First-principles data

hexagonal InGaO3 [P63/mmc], electrons / PBEsol on HSE06 bands / m*_DOS (all valleys, 300 K) 0.24 m_e / 300 K effective density of states of the band 0.29 ×10¹⁹ per cm³ / modelled thermoelectric power at 1 × 10¹⁸ carriers/cm³ and 300 K -260 uV/K / modelled peak thermoelectric power factor at 300 K 4.4 μW/(cm K²) / ion-clamped dielectric constant 4.00 / total dielectric constant (electronic + ionic) 12.3
1T-ZrSe2 [P-3m1, No. 164], hole transport / PBEsol on HSE06 bands + SOC / m*_DOS (all valleys, 300 K) 0.62 m_e / 300 K effective density of states of the band 1.2 ×10¹⁹ per cm³ / modelled thermoelectric power at 1 × 10¹⁸ carriers/cm³ and 300 K 430 uV/K / modelled peak thermoelectric power factor at 300 K 9.3 μW/(cm K²) / ion-clamped dielectric constant 11.9 / total dielectric constant (electronic + ionic) 64.5
chalcopyrite CuBSe2 [I-42d, No. 122], hole transport / PBEsol on HSE06 bands + SOC / m*_DOS (all valleys, 300 K) 0.57 m_e / 300 K effective density of states of the band 1.1 ×10¹⁹ per cm³ / modelled thermoelectric power at 1 × 10¹⁸ carriers/cm³ and 300 K 360 uV/K / modelled peak thermoelectric power factor at 300 K 30 μW/(cm K²) / ion-clamped dielectric constant 8.40 / total dielectric constant (electronic + ionic) 9.3
rhombohedral YOF [R-3m], holes / PBEsol on HSE06 bands (remark: At their thermal speed the carriers would travel less than 0.5 nm between collisions, so transport in bands, which the calculation assumes, doesn't hold) / m*_DOS (all valleys, 300 K) 8.8 m_e / 300 K effective density of states of the band 66 ×10¹⁹ per cm³ / modelled thermoelectric power at 1 × 10¹⁸ carriers/cm³ and 300 K 690 uV/K / modelled peak thermoelectric power factor at 300 K 7.5 μW/(cm K²) / ion-clamped dielectric constant 3.10 / total dielectric constant (electronic + ionic) 13.3